Calculated properties

PBEsol predicts that the band of the O-C stretch of CH3 bonded to O (mixed with the Si-O stretch of O bonded to C and Si; 2 modes per cell) at the reacting site after the step Si-H* + SiPh(OMe)3 → Si-SiPh(OMe)2* + MeOH on H-terminated Si(100)-(2×1) (one H per dimer atom) (supercell cross-section 1.2 nm²) (remark: not checked against measurements; the product may have lower forms) has an out-of-plane IR intensity per cell of 34 km/mol.
PBEsol predicts that the band of the bend of CH bonded to two C and Ru (mixed with the Si-O stretch of OH bonded to Ru and Si; the 5th highest in wavenumber of 5 such; 6 modes per cell) at the reacting site before the step O-Ru(C5H5)* + H2O + H2O → O-Ru(OH)* + CpH + H2O (earlier: RuCp2 binds at O-H and loses Cp as CpH) on α-cristobalite SiO2(101) with a single-silanol density of 4.9 nm⁻² (supercell cross-section 1.6 nm²) (remark: not checked against measurements) has an out-of-plane IR intensity per cell of 28 km/mol.
PBEsol predicts that the band of the rock of NH2 bonded to Si (mixed with the wag of NH2 bonded to Hf and Si; the higher in wavenumber of 2 such; 2 modes per cell) at the reacting site after the step N-H* + HfBr4 → N-HfBr3* + HBr on β-Si3N4(0001) (NH2: 6.0 nm⁻², NH: 6.0 nm⁻²) (supercell cross-section 1.5 nm²) (remark: not checked against measurements; the product may have lower forms; rough, from few k-points) has an integrated IR absorption intensity per cell, summed over both in-plane polarisations of 200 km/mol.
PBEsol gives the band of the bend of CH bonded to two C and Ru (the 5th highest in wavenumber of 6 such; 2 modes per cell) at the reacting site after the step O-H* + RuCp2 → O-Ru(C5H5)* + CpH on HfO2(-111) (monoclinic, hydroxylated, terminal OH 2.3/nm², bridging OH 2.3/nm²) (supercell cross-section 1.3 nm²) (remark: not checked against measurements; the product may have lower forms) an out-of-plane IR intensity per cell of 2.4 km/mol.